r2SCAN meta-GGA gives Ba2CaOsO6 in Fm-3m a magnetic moment of 0.20 μB per atom.
r2SCAN meta-GGA gives MgAu<sub>7</sub>Al<sub>2</sub> in I4/mmm, No. 139 a formation energy of -0.35 eV per atom.
r2SCAN meta-GGA predicts that the (111) surface of YTaN2 in Pnma has a surface energy of 1.77 J/m².
r2SCAN meta-GGA predicts that Ti<sub>2</sub>TaSn in Cmcm, No. 63 has a logarithmic mean energy of the phonons that couple in r2SCAN of 18.4 meV, a London penetration depth without defects in r2SCAN of 78 nm, a coherence length without defects in r2SCAN of 213 nm, a spread of the superconducting gap over the Fermi surface in r2SCAN of 31 % and a product of λ and the phonons' mean square energy in r2SCAN of 236 meV².
HSE06+D3 predicts that Cu<sub>2</sub>CdSnSe<sub>3</sub>S in Cm, No. 8 has a formation energy of -0.46 eV per atom.
an optimally tuned hybrid with spin-orbit coupling gives Zn<sub>2</sub>Si<sub>2</sub>As<sub>3</sub>P in C2, No. 5 a computed band gap of 1.84 eV.
r²SCAN+U+rVV10 gives Ni3(PO4)2·8H2O in C2/m a shear modulus of 34 GPa and a Young's modulus of 85 GPa.
HSE06 hybrid DFT gives ScVO3 in Pnma a volume of 10.3 Å³ per atom.